First-principles data

Within r2SCAN+U shifted to the HSE06 gap, Li4NiFeO6 (C2) is found to have a computed onset above band gap of 0.10 eV, an onset of direct absorption at 10 per μm of 2.89 eV, a direct absorption at 589 nm of 0.00 per μm and an efficiency of an ideal solar cell 0.5 μm thick by direct absorption of 7.6 %.
Within r2SCAN+rVV10 shifted to the HSE06 gap, Cs3Y2NpTe6 (C2/m) is found to have a computed onset above band gap of 0.28 eV, an onset of direct absorption at 10 per μm of 3.13 eV, a direct absorption at 589 nm of 0.99 per μm and an efficiency of an ideal solar cell 0.5 μm thick by direct absorption of 18.4 %.
MnV4S8 (P6_3/mmc) was studied in r2SCAN shifted to the HSE06 gap, where its computed onset above band gap equals 0.16 eV, its onset of direct absorption at 10 per μm equals 1.12 eV, its direct absorption at 589 nm equals 22 per μm and its efficiency of an ideal solar cell 0.5 μm thick by direct absorption equals 25.7 %.
Within r2SCAN shifted to the HSE06 gap, LaMg3P3 (R-3) is found to have a computed onset above band gap of 0.50 eV, an onset of direct absorption at 10 per μm of 2.52 eV, a direct absorption at 589 nm of 0.00 per μm and an efficiency of an ideal solar cell 0.5 μm thick by direct absorption of 12.2 %.
InVSe2 (Cm) was studied in r2SCAN+rVV10 shifted to the HSE06 gap, where its computed onset above band gap equals 0.22 eV, its onset of direct absorption at 10 per μm equals 0.93 eV, its direct absorption at 589 nm equals 33 per μm and its efficiency of an ideal solar cell 0.5 μm thick by direct absorption equals 9.4 %.
Cs2Ni3S4 (Fmmm) was studied in r2SCAN shifted to the HSE06 gap, where its computed onset above band gap equals 0.41 eV, its onset of direct absorption at 10 per μm equals 2.99 eV, its direct absorption at 589 nm equals 0.00 per μm and its efficiency of an ideal solar cell 0.5 μm thick by direct absorption equals 5.5 %.
KCuAuBr6 (P1) was studied in r2SCAN+rVV10 shifted to the HSE06 gap, where its computed onset above band gap equals 0.14 eV, its onset of direct absorption at 10 per μm equals 2.22 eV, its direct absorption at 589 nm equals 0.28 per μm and its efficiency of an ideal solar cell 0.5 μm thick by direct absorption equals 19.6 %.
C15H9BrN2O (P-1) was studied in r2SCAN+rVV10 shifted to the HSE06 gap, where its computed onset above band gap equals 0.05 eV, its onset of direct absorption at 10 per μm equals 3.07 eV, its direct absorption at 589 nm equals 0.00 per μm and its efficiency of an ideal solar cell 0.5 μm thick by direct absorption equals 4.5 %.